Calculated properties

formula & system & functional & remark & result \\
\hline
hydroxylated (0001) surface of α-Al$_{2}$O$_{3}$ with a bridging OH density of 15.3 nm⁻² & Ta atom (in a molecule with no bond to the surface; bonded to 5 N) of intact adsorbed Ta(NMe2)5, coverage 0.73 per nm² & r2SCAN+rVV10 & - & shortest Ta-N bond distance 1.98 Å; maximum bond distance r$_{max}$(Ta–N) 2.05 Å; z − z(top heavy atom of the adsorbate-free surface) 4.6 Å \\
bare cubic TaN(100), distorted & surface Ta atom (bonded to 5 N, and to Cl of the adsorbate; 0.6 Å below the adsorbate-free surface's top heavy atom; one of 3 alike) beside intact adsorbed SiHCl3, coverage 0.65 per nm² & r2SCAN+rVV10 & the thin slab distorts; the surface is metastable, as it has a lower form; partly dissociated, with a bond stretched by over 18%; at best metastable, as a reacted form is lower & shortest Ta-N bond distance 2.17 Å; maximum bond distance r$_{max}$(Ta–N) 2.29 Å; Ta–Cl bond length to the adsorbate 2.52 Å \\